compound & symmetry & system & functional & remark & result \\
\hline
Pd9NiAg2 & P4/mmm, tetragonal & ε_biax = -1% in the (001) plane & PBEsol+SOC & doubtful: the k-mesh, or the interpolation on it, may be too coarse & largest atomic spin magnetic moment 0.776 μB \\
Sr2OsRhO6 & R-3 & - & HSEsol & - & largest atomic spin magnetic moment 2.053 μB \\
CsMnFeCl6 & P-31c, trigonal & - & SOGGA & not the ground state; doubtful: the smearing may have much effect on the result & largest atomic spin magnetic moment 4.327 μB \\
H4NiO2F2 & C2/m & - & vdW-DF & - & largest atomic spin magnetic moment 1.702 μB \\
Mn2CoAl & F-43m, cubic & ε_biax = -0.75% in the (110) plane & DFT-r2SCAN & - & largest atomic spin magnetic moment 3.614 μB; strain energy 1.642 meV/atom; half-trace of the in-plane stress tensor (compression negative) -2.379 GPa \\
CrAsSe4 & C2/m, monoclinic & up-up-down magnetic order & r2SCAN+rVV10 & - & largest atomic spin magnetic moment 2.844 μB; magnetic energy difference ΔE vs. the FM-start calculation 70.06 meV per Cr atom \\
Cs2FeH4 & I4/mmm, tetragonal & - & OFR2 & - & largest atomic spin magnetic moment 2.054 μB \\
FeCo6Ni2 & Immm, orthorhombic & - & DFT-r2SCAN & - & largest atomic spin magnetic moment 2.886 μB \\
CdCrSi4O10 & P4/ncc, tetragonal & - & vdW-DF-cx & - & largest atomic spin magnetic moment 3.653 μB \\
MnZnF4 & Pnc2, orthorhombic & - & DFT-r2SCAN & not the ground state & largest atomic spin magnetic moment 4.398 μB \\
CoCr2SnO6 & R3, rhombohedral & - & DFT-PBEsol & - & largest atomic spin magnetic moment 2.796 μB \\
Ca3GdNP2 & Immm, orthorhombic & - & DFT-HSE06 & - & largest atomic spin magnetic moment 6.864 μB \\
TiWAl10 & P312 & +0.5% biaxial strain in the (0001) plane & rVV10 & doubtful & largest atomic spin magnetic moment 0.064 μB \\
NiB2O4 & C2/c, monoclinic & 90° spin spiral & DFT-PBEsol & - & largest atomic spin magnetic moment 1.583 μB; magnetic energy difference E − E(FM start) 0.580 meV per Ni atom \\
C6H6Cl6FeO9Ru2 & P-1 & at 0.5 GPa & r2SCAN+rVV10 & - & largest atomic spin magnetic moment 3.498 μB \\
U2N3I3 & Pm, monoclinic & - & LDA+U & - & largest atomic spin magnetic moment 0.884 μB \\